Calculated properties

## Fe₇Ga [No. 139]
MACE-MPA-0 (machine-learned potential) results
lowest q = 0 optical phonon frequency ν_opt (minus sign if imaginary): 152.4 1/cm

## C₈H₈Br₄ [No. 14], under 1 GPa
rVV10 results
lowest q = 0 optical phonon frequency ν_opt (minus sign if imaginary): 33.41 1/cm